Calculated properties

[DFT (PBEsol)] MgPb₄S₄Se (space group Imm2): m_h* (harmonic average over directions) = 0.226 mₑ
[DFT (PBEsol)] La₅RuTe₄, (001) thin film, roughly 10 angstroms thick, using the ordered phase's crystallographic axes, outermost ruthenium atoms replaced by iron: work function = 3.4 eV
[hybrid DFT (HSE06)] AuC₂Na(110) surface (space group P4/mmm), film thickness 13.1 Å: theoretical E_g (direct) = 2.338 eV
[hybrid DFT (HSE06)] CaMgSc₂Zn₄(101̄0) surface (space group R3̄m), film thickness 6.8 Å: theoretical band gap E_g = 0.0 eV